formula  method  height h of Ir above the top atoms of the bare surface [angstrom]  displacement Δr of Ir from its nominal lattice site [angstrom]  nearest-neighbor Ir–Al distance [angstrom]  nearest-neighbor Ir–Cu distance [angstrom]  net Bader charge of Ir [e]  maximum atomic displacement d_max in the host [angstrom]
Ir in place of one Al atom 2.3 Å below the Al-terminated θ-CuAl2(001) surface  rev-vdW-DF2  -2.56  0.45  2.47  2.66  -2.34  0.47